1. 4H-SiC (P63mc) with In on 2.08% of the C sites (1.0×10²¹ cm⁻³), periodic array of neutral dopants, site beside 4 Si (hexagonal), at the undoped r2SCAN lattice, site symmetry 3m: DFT (r2SCAN) (remark: not checked against measurements; another form is close in energy, and other methods may prefer it) mean linear strain ε_lin if the fixed-cell constraint were released 0.765 %, c-axis lattice strain upon cell relaxation 0.905 %, strain ⊥ c expected on cell optimisation 0.695 %, fractional lattice constant change divided by dopant number density 7.59 Å3, calculated ΔEg from dopant-induced strain only -0.009 eV
2. bare platinum(111), reaction MoCl5 → MoCl4* + Cl* at a full inhibitor layer of ethanol (bound by EtOH → C2H5O* + ½ H2; 4.2 per nm²), less one molecule per cell,, cell footprint 1.67 nm², gas pressure set to 10 Pa: transition-state theory on optB88-vdW//r2SCAN+rVV10 (remark: not checked against measurements; from a constrained structure, not a true saddle; the inhibitors move aside, over an unknown barrier; the product can fall back, so it assumes a further step that takes 1 s; with estimated vibrations) log10 of the net rate per site in s⁻¹ at 250 °C, ignoring competing reactions -1.2, log10 of the net rate per site in s⁻¹ at 400 °C, ignoring competing reactions -3.9, log10 of the net rate per site in s⁻¹ at 550 °C, ignoring competing reactions -5.6
3. polar orthorhombic (Pca21) Hf0.5Zr0.5O2 with N on 3.12% of the anion sites and compensating vacancies on 1.56% of the O sites, fully relaxed, one Hf16Zr16O61N2 SQS, uniform shift-across (SA) switching path through Pbcm, O passing through the cation planes: DFT (r2SCAN) (remark: not checked against measurements) barrier height for polarization switching 174.2 meV per formula unit, energy difference between the reversed and initial states at fixed dopant positions 17.5 meV per formula unit, half the switched polarization along c 68.2 μC/cm2
4. aqueous cleavage of the Si-N bond of SiF3-N(SiH3)2 (a cluster model of silicon nitride) by NH2OH (by its O), associative pathway, 3 additional explicit waters, etchant concentration 1 mol/L: ωB97M-V/C-PCM//B3LYP-D4 (remark: this method missed its lab check; ωB97M-V's Si-N barriers are far below those from measured etch rates) Gibbs free energy barrier at 25 °C (largest rise from the reactants or any preceding minimum) 57.8 kJ/mol, log10 k (Eyring, per bond, k in s⁻¹, 25 °C, 1 M etchant) 2.7
5. interstitial H in amorphous In-Sn-Zn-O with an In:Sn:Zn atomic ratio of 3:1:2, H attached to both Zn (1.72 Å) and In (1.83 Å), 2.41 Å from the closest O, charge state q = -1: DFT (r2SCAN) (remark: a learned potential made the glass; this method's wavenumbers just missed their lab check) harmonic ν_max of H 1626 1/cm, Bader net charge on hydrogen -0.43 e
6. AlAs (aluminum arsenide), iron interstitial defect, neutral defect with 2 unpaired electrons, concentration 1 × 10²⁰ cm⁻³: HSE06 (partly with r2SCAN force constants) + T-matrix and Boltzmann transport (remark: the same calculation in r2SCAN missed its lab check; leaves out scattering by the defect's spin or reorientation) decrease in the lattice contribution to the thermal conductivity at room temperature 48 %, thermal resistivity increment ΔW (300 K) 9.3 m K/kW
7. shorted FeCAP made of (001)-oriented Pca21 HfO2 and Mo(110) electrodes, 4 cation layers thick, bcc Mo strained to match the film, single domain with abrupt interfaces, polarization relative to cubic fluorite: r2SCAN+rVV10 (remark: not checked against measurements; rough, as the film has no bulk-like middle) P⊥ (E = 0, mid-film structure, vs. cubic fluorite) 60.3 μC/cm2, relative change in out-of-plane lattice spacing from bulk to film center at the same in-plane lattice -1.1 %
8. amorphous InGaZnO4, In atom (with a share of the trapped electrons; neighbours O at 2.16, 2.18 and 2.32 Å; H at 2.12 Å; nearest metal Zn at 2.63 Å; 1.94 Å from the defect) at an O vacancy holding one H (charge -1; as H on metal; the missing O was bonded to 2 In and 1 Zn; nearest metals In at 1.9 Å, Zn at 2.2 Å, In at 2.2 Å, Ga at 3.3 Å and Ga at 3.6 Å): DFT (r2SCAN) (remark: not checked against measurements; a learned potential made the glass; it may ionize in a larger cell; metals trap two of the electrons, and in HSE06 such forms are almost never as stable as charge +1; includes a lasting rearrangement of the glass; without the cell's charged background, about 0.2 eV higher per unit of positive charge; with the core hole its sign may differ) In 1s binding energy shift in the initial-state approximation, relative to the In mean in the pristine film 0.15 eV, initial-state ΔBE(In 1s) vs. the same atom without the defect 0.28 eV
9. polar orthorhombic (Pca21) ZrO2 with Sc on 6.25% of the cation sites and compensating vacancies on 1.56% of the O sites, epitaxially strained to the (111) plane of the polar phase at +3% biaxial strain, in its own lowest-energy orientation, single Zr30Sc2O63 SQS: HSE06 on r2SCAN+rVV10 geometries (remark: not checked against measurements; the best-oriented polar phase is strongly distorted) calculated band-gap energy (counting any defect levels) 5.07 eV
10. bare copper(111), reaction [C4H9S]* + Hf(OtBu)4 → OtBu* + [C4H9S]Hf(OtBu)3* (Hf(OtBu)4 = tetrakis(tert-butoxo)hafnium) at a full inhibitor layer of butanethiol (bound by BuSH → C4H9S* + ½ H2; 6.1 per nm²), less one molecule per cell,, 1.48 nm² of surface per supercell: rev-vdW-DF2//r2SCAN+rVV10 (remark: not checked against measurements; a higher saddle may lie on the way; a surface atom is drawn up, over an unknown barrier; an inhibitor lifts off the surface, over an unknown barrier; an unconfirmed saddle) ΔETS (vs. separated reactants) 1.94 eV, ΔE‡ (from the adsorbed state) 2.68 eV
11. Ge dangling bond with three Ge back-bonds in the near-interface region of Ge(001) covered by SiO2, 0.7 Å into the Ge from interface 1, total charge +1, reaction: Ge-H + H on an anion → bare Ge + H2: DFT (r2SCAN) (remark: one path at one site in one model; not checked against measurements) activation energy of the reverse reaction 0.26 eV
12. trigonal Al3Pt2 (P-3m1, trigonal), off-center C on Pt's site: DFT (r2SCAN) (remark: not checked against measurements) ΔEf relative to the most stable C site (Pt-rich limit set by E_f = 0 for a native defect) 0.91 eV, ΔEf relative to the most stable C site (Al-rich limit set by E_f = 0 for a native defect) 0.00 eV, defect formation energy relative to the lowest-energy C site, with chemical potentials halfway between their extremes 0.00 eV
13. amorphous indium-zinc oxide (1:5 In:Zn), Zn atom (bonded to 4 O; 3.57 Å from the defect) at an O vacancy (charge 0; the missing O was bonded to 1 In and 3 Zn; nearest metals Zn at 1.6 Å, Zn at 1.7 Å, In at 2.2 Å, Zn at 2.6 Å and Zn at 3.1 Å): DFT (r2SCAN) (remark: not checked against measurements; a learned potential made the glass; with the core hole its sign may differ) Zn 1s binding energy shift in the initial-state approximation, relative to the Zn mean in the pristine film 0.22 eV, initial-state ΔBE(Zn 1s) vs. the same atom without the defect -0.07 eV
14. fourth intermediate in the aqueous cleavage of the Zr-O bond of Zr(OH)3-OZr(OH)3 (a cluster model of ZrO2) by H3PO4, 3 further explicit waters, etchant at 1 mol/L, a path on which the metal first binds the new group; at this point: with the bond whole and a new group other than water on the metal: ωB97M-V/SMD//B3LYP-D4 Zr-O WBO (bond to leaving group) 0.46, IAO-derived charge of the zirconium center 1.74 e, IAO charge on the leaving O -0.82 e
15. Si–H bond cleavage in the silicon cluster model SiH(SiH3)2-H by OH⁻ in aqueous solution, 1 further explicit water, etchant at 1 mol/L, associative path: ωB97M-V/SMD//B3LYP-D4 (remark: this method missed its lab check; with so few waters the separated reactants lie too high, so the etchant seems too reactive) free energy of the pre-reaction complex with respect to the isolated reactants at 25 °C 25.6 kJ/mol, Gibbs energy of activation Δ‡G for TS1 measured from the isolated reactants (formation of the Si-O bond, 25 °C) 34.3 kJ/mol, ΔG of the adduct intermediate with respect to the separate reactants at 25 °C 5.3 kJ/mol, Gibbs free energy ΔG at 25 °C of the second transition state, in which the Si–H bond breaks and hydrogen is transferred, referenced to infinitely separated reactants 41.1 kJ/mol, ΔGPC relative to isolated reactants (T = 25 °C) -62.3 kJ/mol
16. interstitial O in a heterostructure of monoclinic HfO2(010) between TiN(001) electrodes, sheet concentration of 9.4×10¹³ cm⁻² in monoclinic-phase HfO2, located 4.1 Å from the electrode's outer atomic plane at interface 1: LAK (remark: one site in one model; includes another atom's leaving its site; includes a wider rearrangement of the stack; only its sign was checked against measurements) electron barrier shift (positive for an increase in effective work function) 0.74 eV
17. 4H-silicon carbide (P6_3mc, hexagonal), silicon vacancy defect adjacent to a nitrogen dopant on a carbon site, 4H, q = -1, Cs symmetry: PBEsol at r2SCAN's lattice mean separation of the defect's nitrogen atom from 3 neighbouring silicon atoms 1.770 Å
18. h-boron nitride, niobium dopant on a boron site: r2SCAN+rVV10 (remark: the spin is unsure) m_loc(Nb), q = 0, PAW-sphere projection 1.20 Bohr magnetons, m_loc(Nb), q = -1, PAW-sphere projection 0.58 Bohr magnetons
19. gas-phase dissociative ionization e⁻ + Au(CNMe) → Au + CNMe⁺ + 2 e⁻, CNMe: methyl isocyanide: PBE0-D3(BJ)//ωB97X-D3(BJ) (remark: not checked against measurements) 0 K thermochemical limit for the reaction 12.24 eV
20. fluorinated monoclinic ZrO2(-111) surface at a F coverage of 18.0 nm⁻², reaction Zr(OCH3)* + 3 F* → Zr vacancy + ZrF3(OCH3)(g) at a top Zr atom (originally bonded to already come out onto the surface, 6.4 Å from its site, and has 6 F), reconstructed surface, 1.33 nm² cell: rev-vdW-DF2//r2SCAN+rVV10 (remark: not checked against measurements; includes a rearrangement of the surface; the surface has many rebuilt forms, and lower ones may exist; the surface is metastable, as it has a lower form) energy required for desorption of the etch product 1.89 eV
21. eta-TiNi3 (P63/mmc), r2SCAN structure: LAK Fermi velocity averaged over the Fermi surface 3.66 ×10⁵ m/s
22. thermal ALD of CoAl on Al/Co-terminated CoAl(110) from Co(iPr-amd)2, then Al(N(CH3)2)3, then H2, doses: 10 Pa for 2 s then 100 Pa for 10 s then 100 Pa for 10 s, with 5 s purges, iPr-amd: N,N'-diisopropylacetamidinate: a mean-field microkinetic model on rev-vdW-DF2 (worse than guessing on published processes) (remark: this model missed its lab check; the precursor already loosens a ligand as it lands; the model has no sink for the precursor's carbon, so any that stays limits growth; no growth of CoAl, with solid AlN favoured; that may be false, as this functional puts deposition too far uphill) net Al GPC at 100 °C 0.00 atoms/nm², net Co GPC at 100 °C 0.00 atoms/nm²
23. individual Bi atom on the (111) surface of Ni: transition-state theory on RPBE (remark: the same calculation in r2SCAN+rVV10 missed its lab check on barriers; only a scale, as the barrier is under 3 kT) k_hop per path along the easiest direction (T = 25 °C) 9.9e+10 s⁻¹, k_hop per path along the easiest direction (T = 100 °C) 1.6e+11 s⁻¹, k_hop per path along the easiest direction (T = 250 °C) 2.7e+11 s⁻¹, k_hop per path along the easiest direction (T = 400 °C) 3.6e+11 s⁻¹
24. Si–C bond cleavage in the SiC or SiCO cluster model Si(CH2SiH3)2F-CH2SiH3 by OH⁻ in aqueous solution, associative pathway, 3 additional explicit waters, etchant concentration 1 mol/L: ωB97M-V/C-PCM//B3LYP-D4 (remark: this method missed its lab check; the change with temperature is unreliable) log10 k (Eyring, per bond, k in s⁻¹, 80 °C, 1 M etchant) -2.7